DFT results

At the HSE06 ΔSCF on r2SCAN+rVV10 geometries level, a Ru atom (in a molecule with no bond to the surface; bonded to 10 C) of intact adsorbed (2,4-dimethylpentadienyl)(ethylcyclopentadienyl)ruthenium on β-Si₃N₄(0001) surface with 6.0 NH₂ and 6.0 NH groups per nm² (surface concentration Γ = 0.67 nm⁻²) (remark: its lab check passed, but had no case like this; its calibration, in a metal, may not carry over; less sure for a transition metal in a compound) shows a core-level Ru 3d5/2 binding energy (from the vacuum level of the adsorbate-free surface, calibrated to one measured line) of 285.03 eV.